First-principles data

We ran PET-OMat-S (machine-learned potential) on Rb₂YSbTe₄ (P2/m) and found that its frequency of the lowest Γ-point optical mode (negative values denote imaginary frequencies) is 39.01 1/cm.
We ran DFT (r2SCAN) on ordered Be₂Zr₀.₅Ti₀.₅ (Immm) and found that its electronic DOS in a window of about ±0.2 eV centered on the Fermi energy is 0.503 states/eV per atom.
When ordered In₀.₂₅Al₀.₇₅N (Amm2) is calculated with DFT (r2SCAN), the crystallographic density Dx is 4.495 g/cm³, the ⟨dNN⟩ is 1.917 Å, the unit cell dimension a is 3.193 Å, the b-axis length is 6.420 Å, the lattice parameter c is 9.076 Å and the average N-site bond length (4 nearest neighbors) is 1.965 Å.
When Ba₂NiSi₃ (Pmm2) is calculated with hybrid DFT (HSE06) (remark: without LO-TO splitting), the maximum zone-center phonon frequency (no LO-TO splitting) is 419 1/cm.
When CaYPt₂ (Amm2) is calculated with SCAN+rVV10, the electronic DOS in a window of about ±0.2 eV centered on the Fermi energy is 0.409 states/eV per atom and the Fermi-surface average of vF is 5.434 10⁵ m/s.
When Y₂RuAgC (P4/mmm) is calculated with MS-PBEl, the formation energy per atom is -0.4 eV per atom.
We ran optB88-vdW on RuRh3 (P63/mmc) and found that its electronic DOS in a window of about ±0.2 eV centered on the Fermi energy is 1.429 states/eV per atom.
Experimentally, unstrained MgTiO3 (geikielite, R-3) has a band gap of 3.7 eV. When MgTiO3 (Cmcm) (on the lattice of MgGeO3) is calculated with DD-r2SCANH+SOC, the calculated VBM–CBM gap is 3.9 eV.
We ran hybrid DFT (HSE06) on V2CPb (P63/mmc) (on the lattice of V2CSn) (remark: without LO-TO splitting) and found that its maximum zone-center phonon frequency (no LO-TO splitting) is 735 1/cm.
When distrontium cuprate (Immm) (+2.4% (001) biaxial strain, out-of-plane dimension fixed) is calculated with hybrid DFT (HSE06), the frequency of the lowest Γ-point optical mode (negative values denote imaginary frequencies) is 107.9 1/cm.
When Sc₂Cu₂Zn (Immm) is calculated with hybrid DFT (HSE06) (remark: doubtful: it includes the strain energy of another functional's geometry), the formation energy per atom is -0.3 eV per atom.
We ran r2SCAN+D3(BJ)-ATM on SrYInSnO6 (R3) (remark: without LO-TO splitting) and found that its maximum zone-center phonon frequency (no LO-TO splitting) is 645 1/cm.
When LuCoSi (P4/nmm) is calculated with DFT (r2SCAN), the frequency of the lowest Γ-point optical mode (negative values denote imaginary frequencies) is 101.4 1/cm.
We ran hybrid DFT (HSE06) on ordered AlP₀.₂₅Sb₀.₇₅ (R3m) and found that its cell volume per atom is 27 Å³/atom.
When Hg3Mn3Se4Te2 (P3m1) is calculated with r2SCAN+rVV10 (remark: not the ground state), the formation energy per atom is -0.4 eV per atom.
When K₂NaAuO (P4/mmm) is calculated with PBEsol+D3, the harmonic average of the effective mass of holes over crystal directions is 1.371 m0.
When Cs2CaS2 (Ibam) is calculated with DFT-PBEsol, the calculated VBM–CBM gap is 2.5 eV.
We ran MS-B86bl on Ta₂W₂Mo (C2/m) and found that its cell volume per atom is 16 Å³/atom.
We ran r2SCAN+rVV10 on PtGaF₆ (C2/m) and found that its formation energy per atom is -2.0 eV per atom.
When CaAu5 (F-43m) is calculated with PET-OMAD-S (machine-learned potential), the cell volume per atom is 19 Å³/atom.
We ran DFT (r2SCAN) on ordered Sn₀.₅Ge₀.₅O₂ (Cmmm) (biaxially strained by -1.5% in the (001) plane) and found that its unit cell dimension a is 6.340 Å, its b-axis length is 6.453 Å, its lattice parameter c is 3.084 Å, its crystallographic density Dx is 6.721 g/cm³, its ⟨dNN⟩ is 1.911 Å and its shortest Ge nearest-neighbour distance is 1.848 Å.
When InAl₅As₃P₃ (P3m1) is calculated with hybrid DFT (HSE06), the calculated Eg (direct) is 2.033 eV.
When Pb2Cd2S3Te (Pm) is calculated with DFT-PBEsol, the harmonic average of the effective mass of holes over crystal directions is 0.554 m0, the arithmetic mean of the Voigt and Reuss shear moduli is 8.27 GPa, the aggregate Young's modulus Y (VRH) is 22.99 GPa, the VRH Poisson's ratio is 0.389 and the longitudinal wave speed cL in a polycrystal is 2.733 km/s.
When Zr3SeTe5 (P3m1) is calculated with r2SCAN+rVV10, the electronic DOS in a window of about ±0.2 eV centered on the Fermi energy is 0.208 states/eV per atom.